DFT results

DD-PBE0 on HSE06 geometries run on 4H-SiC [P6₃mc, No. 186], defect pair of a boron substitutional on carbon and a chlorine substitutional on carbon (B_C–Cl_C), 4H polytype, charge -1, spin 1/2, on the hexagonal site of C and the quasi-cubic site of C, about C1 symmetry, nucleus: Si with 4 C at 1.88 to 1.90 Å and 1 Si at 2.65 Å, 2.65 Å from the atom with the most spin (remark: rough, as it's sensitive to the k-mesh; the isotropic part lacks core polarization) finished: isotropic hyperfine interaction with the ²⁹Si nucleus = -29.4 MHz, b(²⁹Si) (A∥ = a + 2b) = -1.27 MHz
DD-PBE0 on HSE06 geometries run on Si, chlorine interstitial (Clᵢ), charge 0, spin 1/2, about C2 symmetry, nucleus: Si with 4 Si at 2.36 Å, 5.04 Å from the atom with the most spin, mean of 2 alike (remark: the cell is far too small for this state; sensitive to the k-mesh; rough, as it's sensitive to the k-mesh; the isotropic part lacks core polarization) finished: isotropic hyperfine interaction with the ²⁹Si nucleus = -14.0 MHz, b(²⁹Si) (A∥ = a + 2b) = -0.20 MHz